Calculated properties

When a surface Ta atom (bonded to H and 3 N, and to O of the adsorbate; level with the adsorbate-free surface's top heavy atom) beside reacted acetic acid (split into C2H3O (on Ta), O (on Ta) and H (on Ta)) on bare θ-TaN(0001), ending in Ta (coverage 1.12 per nm²) is calculated with r2SCAN ΔSCF on r2SCAN+rVV10 geometries (remark: its lab check passed, but had no case like this; the surface is metastable, as it has a lower form; other products may be lower), the Ta 4f7/2 BE shift from the substrate signal is -0.38 eV, the initial-state component of the Ta 4f7/2 binding energy shift with respect to the substrate line is -0.02 eV and the final-state term of ΔE$_B$(Ta 4f7/2) relative to the substrate peak is -0.36 eV.